Computed values

freestanding (100)-oriented Hf0.5Zr0.5O2 thin film 6 cation layers thick, cut from the ferroelectric orthorhombic Pca2_1 phase, polar axis c, Hf and Zr in alternate planes, 1×2 cell, bare, doped with 1 Ta for Hf and 1 N for O per 51 Å² cell, dopants in the outermost cation layer at the face with the lower vacuum level before doping
functional: r2SCAN+rVV10
remark: not checked against measurements; the doped film is only metastable
shortest d(Ta–N): 1.91 Å
mean bond-vector change far from the dopant atoms: 0.01 Å